Relaxed structures from a DFT study of one HF molecule in amorphous GeO2

They can include metastable forms, forms that only their symmetry keeps from distorting, and reference structures, such as a clean host or a free molecule. Many lattices were held, and may come from another functional. Learned potentials proposed many of the starting structures, and made any amorphous part.

A cell of the film with one added HF (1 F, 36 Ge, 1 H and 72 O atoms), relaxed in r2SCAN+rVV10:
110
Lattice="11.4426 -0.0676 -0.373 -0.0677 12.4195 0.459 -0.3731 0.459 12.6983" pbc="T T T"
O 5.962 0.029 0.018
O 3.626 7.564 0.193
Ge 9.789 11.546 0.694
Ge 10.988 1.759 0.848
O 0.95 2.806 0.814
O 9.995 7.946 0.768
O 3 10.316 0.822
O 9.554 2.772 1.022
O 6.045 7.005 1.332
Ge 7.4 5.889 1.406
Ge 6.967 0.076 1.455
O 11.022 10.72 1.637
O 7.092 4.208 1.673
O 8.635 12.253 1.803
O 1.002 6.032 1.934
Ge 8.176 2.899 2.113
O 1.548 8.724 2.111
O 6.956 1.64 2.237
Ge 9.417 7.946 2.441
Ge 2.653 10.027 2.527
O 8.61 9.487 2.567
O -0.053 0.981 2.741
O 8.456 6.492 2.669
O 6.293 11.188 2.9
Ge 0.961 7.383 3.056
O 4.023 9.343 3.33
O 10.854 7.69 3.391
O 1.942 11.341 3.433
Ge 0.203 11.679 3.405
O 8.936 3.204 3.665
Ge 7.411 10.085 3.698
O 6.509 8.703 4.23
O 1.985 7.43 4.49
O 10.979 10.877 4.469
Ge 4.823 8.493 4.602
O 6.909 4.917 4.672
O 4.741 6.734 4.756
O 8.091 10.997 5.021
Ge 8.18 3.784 5.12
F 8.903 8.22 5.105
H 8.141 7.764 5.531
O 0.759 5.336 5.671
Ge 5.98 5.956 5.713
Ge 9.705 11.118 5.658
O 9.787 0.34 5.812
O -0.085 2.745 5.811
O 7.386 2.412 5.869
O 9.386 4.602 6.118
Ge 1.313 6.946 6.051
O 1.215 0.325 6.2
Ge 11.116 4.236 6.198
O 4.567 9.186 6.196
Ge 11.225 1.172 6.318
O 7.128 7.118 6.432
O -0.095 7.807 6.574
O 5.248 5.109 7.054
O 2.081 10.031 7.137
O 9.993 10.114 7.061
O 2.632 7.226 7.179
Ge 6.612 2.085 7.389
O 4.853 2.235 7.393
Ge 3.337 8.824 7.385
Ge 10.558 8.529 7.517
O 7.006 0.414 7.71
Ge 1.922 11.651 7.782
O 11.06 1.592 8.03
Ge 7.572 7.392 8.14
O 9.3 7.453 8.101
O 0.252 4.38 8.237
O 3.466 12.258 8.322
Ge 3.777 1.45 8.534
O 2.34 2.432 8.548
O 7.051 3.358 8.547
Ge 5.955 4.743 8.626
O 6.814 8.887 8.617
Ge 0.718 2.879 9.041
O 3.984 8.839 9.003
O 0.799 11.596 9.123
O 6.953 6.101 9.155
O 0.182 8.768 9.279
O 8.568 11.07 9.552
O 4.554 4.508 9.652
Ge 5.516 9.249 9.743
Ge 7.098 12.001 9.697
O 5.726 10.957 10.081
O 4.397 1.234 10.159
Ge 0.672 10.201 10.164
O 7.227 0.85 10.464
O 0.505 3.084 10.751
O 8.847 8.507 10.788
O 2.232 10.035 10.943
Ge 9.244 10.213 10.92
O 10.941 10.597 11.017
Ge 5.761 1.427 11.245
O 5.628 8.377 11.254
Ge 4.54 4.204 11.393
O 5.9 3.122 11.701
O 3.111 3.313 11.91
O 10.375 6.196 11.872
Ge 1.422 3.789 12.068
O 1.58 5.537 12.081
Ge 9.118 7.385 12.122
O 4.766 5.701 12.222
O 10.305 1.015 12.281
O 0.702 8.343 12.313
O 8.519 10.96 12.333
O 7.676 6.474 12.459
Ge 4.825 7.426 12.485
Ge 2.153 9.346 12.566
Ge 0.525 6.689 12.867

A cell of the film with one added HF (1 F, 36 Ge, 1 H and 72 O atoms), relaxed in r2SCAN+rVV10:
110
Lattice="11.4426 -0.0676 -0.373 -0.0677 12.4195 0.459 -0.3731 0.459 12.6983" pbc="T T T"
O 5.961 0.1 0.012
O 3.651 7.598 0.238
O 10.003 7.952 0.678
Ge 9.784 11.533 0.698
Ge 11.01 1.732 0.844
O 0.961 2.794 0.841
O 2.991 10.317 0.83
O 9.588 2.76 1.043
O 6.072 7.014 1.329
Ge 6.968 0.112 1.444
Ge 7.41 5.876 1.383
O 11.021 10.7 1.642
O 7.123 4.199 1.675
O 8.626 12.218 1.821
O 0.892 6.034 1.951
Ge 8.219 2.904 2.136
O 1.605 8.687 2.081
O 6.994 1.649 2.268
Ge 9.411 7.966 2.33
O 8.602 9.489 2.546
O 8.496 6.498 2.615
Ge 2.696 9.987 2.556
O -0.035 0.948 2.736
O 6.26 11.215 2.865
Ge 0.92 7.399 3.052
O 4.092 9.308 3.309
O 10.816 7.804 3.35
O 1.963 11.296 3.441
Ge 0.225 11.652 3.404
Ge 7.403 10.139 3.65
O 8.973 3.213 3.688
O 6.591 8.747 4.276
O 1.93 7.462 4.489
O 11.041 10.885 4.508
Ge 4.901 8.491 4.613
O 6.923 4.905 4.663
O 4.788 6.741 4.74
O 8.149 11.062 4.926
Ge 8.192 3.787 5.135
O 0.745 5.342 5.658
Ge 6.021 5.959 5.719
Ge 9.727 11.123 5.654
O -0.098 2.74 5.824
O 9.822 0.301 5.9
O 7.406 2.406 5.878
Ge 1.264 6.962 6.05
O 9.39 4.601 6.145
O 1.255 0.366 6.224
Ge 11.119 4.237 6.205
O 4.567 9.194 6.185
O 7.119 7.123 6.439
O -0.192 7.775 6.545
Ge -0.192 1.247 6.73
O 5.245 5.07 7.02
O 9.817 9.981 6.975
O 2.086 10.051 7.102
O 2.579 7.257 7.176
O 4.821 2.195 7.336
Ge 6.582 2.087 7.374
Ge 3.332 8.836 7.369
Ge 10.513 8.483 7.537
O 6.986 0.42 7.712
Ge 1.919 11.65 7.791
O 11.086 1.61 8.062
Ge 7.549 7.382 8.117
O 0.276 4.4 8.234
O 9.287 7.41 8.171
O 3.439 12.236 8.408
Ge 3.774 1.458 8.536
O 2.355 2.461 8.565
O 6.992 3.342 8.561
Ge 5.926 4.754 8.613
O 6.816 8.889 8.619
O 3.972 8.867 8.991
Ge 0.736 2.909 9.064
O 0.73 11.553 9.077
O 6.914 6.107 9.16
O 0.191 8.759 9.248
O 4.52 4.536 9.642
O 8.572 11.09 9.555
Ge 5.516 9.26 9.729
Ge 7.095 12.015 9.698
O 4.444 1.266 10.14
O 5.732 10.964 10.088
Ge 0.648 10.189 10.161
O 7.255 0.851 10.477
O 8.815 8.505 10.748
O 0.509 3.143 10.763
Ge 9.218 10.207 10.919
O 2.196 10.049 10.97
O 10.924 10.552 11.026
Ge 5.796 1.48 11.228
O 5.612 8.403 11.252
Ge 4.551 4.234 11.381
O 5.939 3.179 11.665
O 10.361 6.168 11.823
O 3.157 3.313 11.929
Ge 1.462 3.74 12.102
Ge 9.104 7.36 12.053
O 1.599 5.499 12.157
O 4.768 5.724 12.226
F 1.823 0.667 12.258
O 10.262 1.011 12.275
O 0.707 8.288 12.298
O 8.509 10.941 12.345
O 7.664 6.464 12.427
Ge 4.835 7.447 12.489
Ge 2.126 9.315 12.576
Ge 0.494 6.64 12.873
H 2.164 12.254 12.953

A cell of the film with one added HF (1 F, 36 Ge, 1 H and 72 O atoms), relaxed in r2SCAN+rVV10:
110
Lattice="11.4426 -0.0676 -0.373 -0.0677 12.4195 0.459 -0.3731 0.459 12.6983" pbc="T T T"
O 5.981 0.077 -0.061
Ge 0.913 6.302 0.263
Ge 9.848 11.596 0.702
O 10.027 7.989 0.791
Ge 11.046 1.804 0.885
O 1.017 2.848 0.892
O 2.943 10.286 0.851
O 9.595 2.794 1.003
O 6.013 7.007 1.291
Ge 6.979 0.134 1.374
Ge 7.391 5.92 1.356
O 7.119 4.229 1.586
O 11.037 10.768 1.709
O 8.648 12.292 1.767
O 0.953 6.089 2.027
Ge 8.199 2.936 2.073
O 6.966 1.685 2.173
O 1.429 8.778 2.326
Ge 9.393 7.958 2.428
O 8.644 9.515 2.627
Ge 2.652 9.981 2.561
O 8.4 6.532 2.653
O -0.016 1.026 2.79
O 6.287 11.245 2.815
Ge 0.884 7.389 3.209
O 4.042 9.392 3.403
O 10.742 7.676 3.502
O 1.987 11.366 3.474
Ge 0.217 11.727 3.466
O 8.953 3.23 3.624
Ge 7.419 10.215 3.671
O 6.59 8.861 4.353
O 6.879 4.865 4.62
O 1.92 7.351 4.621
Ge 4.906 8.535 4.647
O 11.094 10.946 4.585
O 4.83 6.777 4.657
H 2.766 11.659 4.794
O 8.202 11.209 4.871
Ge 8.186 3.788 5.086
O 11.077 2.534 5.602
F 3.279 11.751 5.623
O 0.837 5.115 5.731
Ge 6.012 5.955 5.666
Ge 9.724 11.044 5.703
O 7.429 2.385 5.825
O 9.365 4.658 6.074
O 1.241 0.433 6.189
Ge 1.32 6.742 6.165
Ge 11.052 4.157 6.253
O 4.591 9.091 6.276
O 7.152 7.064 6.41
Ge 11.222 1.057 6.544
O -0.176 7.421 6.734
O 9.674 9.642 6.738
O 9.769 12.474 6.692
O 5.178 5.089 6.951
O 2.051 9.898 7.176
Ge 6.567 2.086 7.305
O 4.803 2.2 7.29
O 2.632 7.11 7.273
Ge 3.334 8.718 7.426
O 6.966 0.417 7.637
Ge 10.481 8.326 7.559
Ge 2.024 11.62 7.569
Ge 7.527 7.33 8.102
O 11.108 1.54 8.24
O 0.171 4.354 8.296
O 9.256 7.296 8.267
O 3.45 12.216 8.379
Ge 3.753 1.448 8.483
O 2.336 2.466 8.542
O 6.964 3.365 8.47
Ge 5.846 4.739 8.542
O 6.859 8.873 8.59
O 0.767 11.547 8.85
O 4.009 8.762 9.036
Ge 0.738 2.902 9.124
O 6.783 6.107 9.135
O 0.103 8.789 9.269
O 8.583 11.105 9.502
O 4.459 4.455 9.581
Ge 7.094 12.016 9.619
Ge 5.56 9.246 9.7
Ge 0.662 10.275 10.022
O 5.734 10.966 10.003
O 4.401 1.275 10.106
O 7.242 0.863 10.389
O 0.561 3.187 10.826
O 8.909 8.584 10.794
O 2.208 10.104 10.847
Ge 9.291 10.291 10.878
O 10.986 10.701 10.915
Ge 5.784 1.47 11.159
Ge 4.555 4.232 11.33
O 5.704 8.471 11.263
O 5.933 3.164 11.615
O 10.417 6.259 11.906
O 3.158 3.374 11.974
O 4.827 5.761 12.079
Ge 9.158 7.455 12.115
Ge 1.479 3.866 12.15
O 1.632 5.614 12.215
O 10.408 1.049 12.319
O 8.605 11.015 12.321
O 7.704 6.558 12.432
Ge 4.854 7.47 12.412
O 0.698 8.425 12.411
Ge 2.171 9.401 12.455
O 3.275 8.085 12.772

A cell of the film with one added HF (1 F, 36 Ge, 1 H and 72 O atoms), relaxed in r2SCAN+rVV10:
110
Lattice="11.4426 -0.0676 -0.373 -0.0677 12.4195 0.459 -0.3731 0.459 12.6983" pbc="T T T"
O 5.958 0.047 -0.001
Ge 0.916 6.24 0.234
O 3.69 7.68 0.371
O 10.015 7.945 0.7
Ge 9.796 11.531 0.738
O 2.919 10.35 0.825
Ge 11.001 1.74 0.88
O 0.982 2.755 0.855
O 9.565 2.753 1.015
O 6.091 7.035 1.208
Ge 7.387 5.869 1.282
Ge 6.953 0.101 1.438
O 7.089 4.195 1.604
O 11.003 10.707 1.715
O 8.616 12.236 1.819
O 0.912 6.069 2.004
Ge 8.178 2.914 2.092
O 6.959 1.652 2.235
O 1.5 8.752 2.184
Ge 9.386 7.922 2.34
O 8.606 9.467 2.548
Ge 2.651 10.027 2.539
O 8.449 6.461 2.56
O -0.068 0.972 2.786
O 6.265 11.21 2.878
Ge 0.89 7.424 3.121
O 4.048 9.343 3.306
O 10.751 7.725 3.412
O 1.966 11.354 3.454
Ge 0.226 11.678 3.454
O 8.933 3.237 3.641
Ge 7.408 10.123 3.645
O 6.577 8.727 4.244
O 1.915 7.462 4.549
Ge 4.881 8.505 4.569
O 11.058 10.896 4.56
O 6.873 4.907 4.654
O 4.752 6.759 4.748
O 8.151 11.031 4.934
Ge 8.175 3.816 5.096
O 11.238 2.643 5.479
O 0.806 5.269 5.693
Ge 5.992 5.972 5.715
Ge 9.719 11.082 5.684
O 7.429 2.424 5.864
O 9.797 0.232 5.991
O 9.379 4.66 6.08
Ge 1.288 6.899 6.094
O 1.23 0.389 6.23
Ge 11.087 4.228 6.206
O 4.585 9.22 6.154
Ge 11.209 1.157 6.401
O 7.121 7.111 6.433
O -0.189 7.654 6.615
O 5.207 5.098 7.022
O 9.793 9.893 6.962
O 2.089 10.06 7.096
O 2.603 7.258 7.211
Ge 3.34 8.851 7.306
Ge 6.615 2.112 7.367
O 4.851 2.217 7.359
Ge 10.507 8.422 7.564
O 7.041 0.45 7.7
Ge 1.923 11.669 7.772
O 11.088 1.594 8.109
Ge 7.546 7.363 8.112
O 0.223 4.388 8.245
O 9.282 7.351 8.208
O 3.451 12.26 8.357
Ge 3.781 1.469 8.53
O 7.025 3.391 8.526
O 2.347 2.459 8.562
Ge 5.899 4.757 8.606
O 6.86 8.903 8.593
O 4.025 8.838 8.938
Ge 0.732 2.916 9.075
O 0.754 11.545 9.071
O 6.839 6.14 9.168
O 0.193 8.744 9.259
O 4.514 4.463 9.638
O 8.605 11.101 9.565
Ge 5.577 9.276 9.712
Ge 7.132 12.032 9.68
H 3.41 7.773 9.832
O 5.745 10.987 10.021
O 4.412 1.232 10.146
Ge 0.677 10.176 10.152
O 7.246 0.86 10.466
F 3.199 7.114 10.521
O 0.518 3.172 10.778
O 8.869 8.525 10.757
O 2.25 10.002 10.912
Ge 9.265 10.226 10.932
O 10.972 10.581 11.02
Ge 5.773 1.447 11.227
O 5.596 8.429 11.233
Ge 4.539 4.213 11.386
O 5.911 3.138 11.681
O 10.44 6.199 11.831
O 3.129 3.301 11.924
Ge 1.451 3.792 12.127
Ge 9.155 7.363 12.053
O 10.329 0.986 12.32
O 1.65 5.527 12.265
O 4.83 5.682 12.252
O 0.737 8.341 12.346
O 7.734 6.418 12.362
Ge 4.756 7.427 12.411
O 8.545 10.954 12.353
Ge 2.173 9.358 12.561

A cell of the film with one added HF (1 F, 36 Ge, 1 H and 72 O atoms), relaxed in r2SCAN+rVV10:
110
Lattice="11.4426 -0.0676 -0.373 -0.0677 12.4195 0.459 -0.3731 0.459 12.6983" pbc="T T T"
O 5.981 0.02 -0.091
Ge 0.9 6.262 0.261
O 10.02 7.981 0.711
Ge 9.814 11.541 0.704
Ge 11.033 1.752 0.827
O 1.002 2.784 0.814
O 3.018 10.28 0.823
O 9.583 2.755 0.944
Ge 7.42 5.897 1.331
O 6.045 6.985 1.278
Ge 6.957 0.1 1.361
O 7.115 4.213 1.559
O 10.995 10.706 1.707
O 8.623 12.263 1.765
Ge 8.188 2.898 2.01
O 0.87 6.092 2.029
O 6.931 1.673 2.114
O 1.535 8.747 2.209
Ge 9.396 7.975 2.351
O 8.561 9.492 2.515
Ge 2.692 10.015 2.54
O 8.465 6.507 2.601
O -0.045 0.985 2.737
O 6.262 11.24 2.835
Ge 0.885 7.443 3.152
O 4.08 9.359 3.343
O 10.755 7.804 3.432
O 1.994 11.377 3.39
Ge 0.251 11.694 3.423
O 8.927 3.198 3.568
Ge 7.414 10.19 3.644
O 6.606 8.83 4.344
O 6.85 4.87 4.583
O 1.913 7.426 4.571
Ge 4.91 8.535 4.62
O 11.114 10.934 4.553
O 4.802 6.779 4.697
O 8.221 11.162 4.843
Ge 8.157 3.779 5.015
O 11.178 2.586 5.464
O 0.824 5.196 5.674
Ge 6.011 5.953 5.662
Ge 9.756 11.075 5.665
O 7.417 2.378 5.776
O 9.348 4.654 5.976
Ge 1.305 6.822 6.111
O 1.282 0.392 6.216
Ge 11.044 4.191 6.152
O 4.585 9.169 6.222
O 7.151 7.057 6.409
O -0.185 7.539 6.644
O 9.795 12.563 6.573
Ge -0.184 1.2 6.811
O 9.721 9.761 6.817
O 5.221 5.068 6.968
O 2.093 10.008 7.093
O 2.624 7.184 7.214
Ge 6.614 2.049 7.279
O 4.853 2.18 7.287
Ge 3.332 8.787 7.375
Ge 10.496 8.373 7.537
O 7.024 0.383 7.599
Ge 1.932 11.628 7.743
Ge 7.542 7.337 8.095
O 0.066 4.382 8.213
O 9.272 7.326 8.221
O 7.046 3.32 8.448
O 3.436 12.242 8.377
Ge 3.764 1.477 8.472
O -0.242 1.661 8.506
O 2.387 2.547 8.475
Ge 5.959 4.706 8.523
O 6.829 8.855 8.586
Ge 0.779 3.005 9.05
O 3.982 8.814 8.995
O 0.717 11.514 9.001
O 6.864 6.078 9.135
O 0.155 8.742 9.244
H 3.132 4.889 9.32
O 8.597 11.076 9.504
O 4.564 4.411 9.576
F 2.211 5.099 9.551
Ge 7.115 11.995 9.596
Ge 5.531 9.251 9.691
O 5.734 10.97 9.981
O 4.393 1.3 10.101
Ge 0.651 10.179 10.12
O 7.24 0.86 10.347
O 8.874 8.538 10.749
O 0.545 3.151 10.767
O 2.216 10.037 10.893
Ge 9.253 10.244 10.897
O 10.956 10.603 10.991
Ge 5.788 1.435 11.148
O 5.654 8.47 11.251
Ge 4.578 4.192 11.362
O 5.953 3.127 11.627
O 3.156 3.345 11.931
O 10.422 6.216 11.86
O 4.848 5.755 12.024
Ge 1.465 3.844 12.083
Ge 9.158 7.405 12.062
O 10.365 0.981 12.282
O 1.656 5.572 12.296
O 8.541 10.983 12.316
O 7.706 6.514 12.394
Ge 4.848 7.453 12.42
O 0.71 8.369 12.374
Ge 2.178 9.353 12.518
O 3.27 8.023 12.831

A cell of the film with one added HF (1 F, 36 Ge, 1 H and 72 O atoms), relaxed in r2SCAN+rVV10:
110
Lattice="11.4426 -0.0676 -0.373 -0.0677 12.4195 0.459 -0.3731 0.459 12.6983" pbc="T T T"
O 5.975 0.024 0.018
Ge 0.89 6.265 0.239
O 3.671 7.591 0.174
O 9.989 7.984 0.719
Ge 9.802 11.529 0.752
Ge 11.025 1.735 0.889
O 0.991 2.771 0.853
O 3.016 10.299 0.89
O 9.595 2.756 1.049
O 6.079 6.994 1.325
Ge 7.435 5.88 1.389
Ge 6.966 0.087 1.458
O 7.138 4.202 1.667
O 11.006 10.689 1.724
O 8.634 12.251 1.841
O 0.877 6.052 2.004
Ge 8.205 2.886 2.121
O 6.952 1.656 2.222
O 1.591 8.679 2.216
Ge 9.418 7.969 2.381
O 8.492 6.501 2.644
O 8.586 9.482 2.6
Ge 2.689 9.988 2.597
O -0.029 0.958 2.784
O 6.266 11.209 2.902
Ge 0.921 7.377 3.16
O 10.803 7.802 3.421
O 4.084 9.347 3.398
O 1.969 11.316 3.479
Ge 0.233 11.658 3.466
O 8.93 3.149 3.697
Ge 7.4 10.141 3.71
O 6.584 8.771 4.376
O 1.956 7.338 4.576
O 11.045 10.909 4.575
O 6.866 4.834 4.662
Ge 4.887 8.499 4.675
O 4.804 6.74 4.75
O 8.151 11.097 4.957
Ge 8.096 3.669 5.133
O 0.316 5.5 5.634
Ge 6.041 5.952 5.705
Ge 9.72 11.148 5.706
O 7.228 2.294 5.791
O -0.063 2.756 5.842
O 9.821 0.335 5.936
Ge 1.249 6.892 6.134
Ge 10.996 4.216 6.236
O 1.262 0.369 6.252
O 9.235 4.383 6.267
O 4.553 9.132 6.273
F 2.763 4.675 6.361
O 7.19 7.046 6.433
O -0.034 8.003 6.58
Ge -0.177 1.266 6.749
H 3.644 4.789 6.721
O 5.227 5.11 7.049
O 9.77 10.012 7.035
O 2.096 10.045 7.191
O 2.555 7.206 7.282
Ge 6.542 2.033 7.364
O 4.793 2.251 7.427
Ge 3.302 8.79 7.445
Ge 10.539 8.536 7.569
O 6.926 0.367 7.707
Ge 1.926 11.66 7.827
O 11.08 1.649 8.078
Ge 7.605 7.346 8.11
O 9.343 7.381 8.135
O 0.233 4.442 8.232
O 3.444 12.268 8.425
O 7.049 3.325 8.476
Ge 3.74 1.476 8.597
Ge 5.975 4.719 8.621
O 6.846 8.842 8.605
O 2.337 2.495 8.659
O 3.992 8.794 9.049
Ge 0.706 2.967 9.079
O 0.735 11.601 9.115
O 6.972 6.065 9.152
O 0.132 8.814 9.347
O 4.57 4.491 9.643
O 8.585 11.107 9.578
Ge 5.554 9.2 9.733
Ge 7.081 11.986 9.702
O 5.746 10.907 10.097
O 4.386 1.236 10.205
Ge 0.649 10.247 10.214
O 7.219 0.853 10.449
O 0.465 3.218 10.781
O 8.846 8.54 10.771
O 2.22 10.09 10.971
Ge 9.236 10.245 10.954
O 10.933 10.636 11.08
O 5.691 8.335 11.247
Ge 5.77 1.433 11.254
Ge 4.544 4.203 11.389
O 5.91 3.13 11.704
O 10.406 6.234 11.846
O 3.104 3.328 11.897
Ge 1.428 3.825 12.114
Ge 9.124 7.397 12.081
O 1.613 5.567 12.217
O 4.771 5.695 12.222
O 10.34 0.981 12.332
O 7.705 6.461 12.439
O 0.728 8.375 12.381
O 8.512 10.969 12.378
Ge 4.856 7.42 12.478
Ge 2.187 9.367 12.582

A cell of the film (36 Ge and 72 O atoms), relaxed in r2SCAN+rVV10:
108
Lattice="11.4426 -0.0676 -0.373 -0.0677 12.4195 0.459 -0.3731 0.459 12.6983" pbc="T T T"
O 5.976 0.065 -0.016
Ge 0.879 6.254 0.203
O 3.634 7.568 0.162
O 10.005 7.978 0.701
Ge 9.809 11.54 0.733
O 3.016 10.298 0.833
Ge 11.028 1.743 0.888
O 0.996 2.781 0.861
O 9.595 2.761 1.031
O 6.055 7.011 1.308
Ge 6.969 0.114 1.424
Ge 7.408 5.892 1.364
O 7.128 4.21 1.636
O 11.008 10.698 1.709
O 8.634 12.262 1.811
O 0.897 6.067 1.973
Ge 8.208 2.91 2.108
O 6.969 1.667 2.22
O 1.56 8.72 2.156
Ge 9.405 7.972 2.35
O 8.592 9.496 2.547
Ge 2.695 10.002 2.544
O 8.474 6.51 2.614
O -0.031 0.961 2.784
O 6.268 11.229 2.862
Ge 0.909 7.414 3.102
O 4.08 9.33 3.336
O 10.788 7.781 3.396
O 1.984 11.329 3.437
Ge 0.245 11.662 3.449
O 8.958 3.208 3.664
Ge 7.404 10.154 3.656
O 6.592 8.771 4.301
O 1.924 7.433 4.535
O 6.907 4.896 4.643
Ge 4.899 8.503 4.618
O 11.074 10.889 4.557
O 4.794 6.75 4.72
O 8.172 11.09 4.909
Ge 8.178 3.78 5.112
O 0.756 5.292 5.685
Ge 6.015 5.957 5.701
Ge 9.732 11.095 5.678
O 7.39 2.396 5.848
O -0.139 2.708 5.857
O 9.827 0.247 5.979
O 9.371 4.595 6.128
Ge 1.27 6.912 6.088
O 1.266 0.371 6.229
Ge 11.094 4.215 6.22
O 4.579 9.165 6.212
O 7.132 7.098 6.43
O -0.193 7.706 6.591
Ge -0.192 1.218 6.77
O 5.223 5.073 6.997
O 9.765 9.903 6.955
O 2.095 10.022 7.107
O 2.584 7.22 7.212
Ge 6.575 2.083 7.349
O 4.813 2.196 7.331
Ge 3.336 8.802 7.383
Ge 10.494 8.437 7.558
O 6.982 0.415 7.677
Ge 1.93 11.631 7.773
O 11.095 1.588 8.102
Ge 7.537 7.361 8.113
O 9.275 7.361 8.2
O 0.236 4.388 8.257
O 3.441 12.232 8.398
Ge 3.766 1.455 8.526
O 6.988 3.347 8.524
O 2.347 2.462 8.564
Ge 5.9 4.743 8.588
O 6.831 8.883 8.608
O 3.985 8.832 9.001
O 0.724 11.53 9.042
Ge 0.732 2.908 9.081
O 6.864 6.104 9.155
O 0.164 8.743 9.269
O 8.587 11.109 9.545
O 4.502 4.491 9.622
Ge 5.531 9.254 9.719
Ge 7.099 12.016 9.664
O 4.41 1.266 10.144
Ge 0.651 10.183 10.149
O 5.737 10.964 10.053
O 7.244 0.864 10.432
O 0.523 3.139 10.787
O 8.836 8.546 10.757
O 2.216 10.052 10.922
Ge 9.239 10.248 10.92
O 10.943 10.6 11.011
Ge 5.786 1.459 11.209
O 5.64 8.419 11.252
Ge 4.546 4.218 11.366
O 5.923 3.154 11.664
O 10.385 6.221 11.834
O 3.134 3.333 11.938
Ge 1.448 3.805 12.119
Ge 9.116 7.401 12.062
O 1.596 5.553 12.177
O 4.794 5.721 12.179
O 10.359 0.991 12.326
O 0.707 8.362 12.334
O 8.536 10.98 12.349
O 7.68 6.491 12.416
Ge 4.837 7.442 12.458
Ge 2.167 9.355 12.545

A cell of the film with one added HF (1 F, 36 Ge, 1 H and 72 O atoms), relaxed in r2SCAN+rVV10:
110
Lattice="11.9924 -0.0531 -0.4534 -0.0619 13.0124 -0.0189 -0.4539 0.0146 11.75" pbc="T T T"
O 10.212 2.932 -0.36
Ge 10.583 12.7 -0.354
Ge 7.838 6.167 -0.238
Ge 1.185 11.495 0.109
O 6.147 6.372 0.244
O 6.098 2.389 0.371
Ge 11.759 3.31 0.392
H 3.976 4.942 0.494
O 11.713 0.761 0.607
O 11.649 5.079 0.62
O 9.122 12.562 0.582
O 4.653 12.87 0.552
Ge 8.33 11.034 0.943
O 8.776 5.471 1.041
O 4.611 10.067 0.986
Ge 5.219 11.582 1.603
Ge 10.392 5.724 1.679
O 4.162 4.244 1.755
O 9.556 10.083 1.761
O 1.294 11.749 1.849
Ge 5.566 3.087 1.866
O 6.936 11.44 1.925
O 10.564 7.433 2.015
O 2.496 1.207 2.112
Ge 0.918 0.408 2.288
O 6.86 4.114 2.432
O 0.007 2.791 2.519
Ge 9.525 8.642 2.752
O 7.804 8.291 2.897
O 5.083 1.895 3.069
O 4.439 12.097 3.089
Ge 3.795 0.703 3.216
O 10.467 4.842 3.209
Ge 3.679 4.792 3.389
Ge 11.177 3.255 3.529
O 3.086 6.432 3.501
O 0.353 0.458 3.945
O 2.574 3.566 3.956
O 5.239 8.107 3.952
O 9.859 2.216 4.065
Ge 6.755 4.623 4.124
Ge 6.921 7.817 4.345
O 10.185 9.022 4.325
O 5.045 4.709 4.479
O 7.475 6.149 4.582
O 3.079 0.642 4.833
Ge 3.804 7.468 4.756
O 1.51 11.154 4.808
O 7.408 3.277 4.982
Ge 1.452 12.869 5.113
O 2.529 8.597 5.162
O 0.235 3.202 5.384
Ge 9.025 2.838 5.473
Ge 1.903 3.668 5.575
O 11.719 6.849 5.597
O 7.331 8.794 5.745
Ge 10.925 8.406 5.777
O 2.03 5.353 6.009
Ge 1.762 9.922 6.023
O 9.921 4.22 6.111
O 4.399 6.683 6.222
O 0.992 0.367 6.717
O 0.198 9.555 6.727
O 8.622 1.731 6.771
O 2.654 2.752 6.847
Ge 0.978 6.242 7.089
O 9.77 8.218 7.076
O 5.864 1.458 7.339
Ge 8.03 8.32 7.285
O 2.592 10.754 7.313
O 7.05 4.097 7.515
Ge 2.013 1.374 7.732
Ge 10.573 4.441 7.734
O 4.58 8.868 7.748
Ge 7.293 2.366 7.762
O 7.167 6.87 7.791
Ge 3.866 7.26 7.79
O 5.29 11.627 7.811
O 2.082 7.367 7.881
O 0.208 5.131 8.213
Ge 4.045 10.45 8.241
Ge 5.064 0.268 8.337
O 3.33 0.427 8.367
Ge 7.726 5.377 8.505
O 10.594 2.933 8.613
O 9.481 5.516 8.582
O 7.761 9.438 8.61
O 1.077 1.924 9.089
O 4.461 6.297 9.126
O 7.842 2.26 9.427
Ge 9.548 2.207 9.807
O 10.009 0.521 9.886
O 3.763 10.716 9.945
O 5.631 0.568 9.971
O 7.196 5.102 10.142
Ge 7.231 8.985 10.227
O 5.553 8.541 10.319
Ge 4.616 7.042 10.739
Ge 1.538 1.664 10.763
O 3.231 2.112 10.903
O 8.168 7.679 10.974
O 11.004 11.238 11.045
O 1.327 12.95 11.016
O 3.167 7.951 11.15
O 7.407 10.474 11.116
Ge 4.67 1.198 11.273
F 3.396 5.381 11.347
Ge 3.246 9.695 11.282
O 1.533 10.051 11.426
O 0.716 2.946 11.652
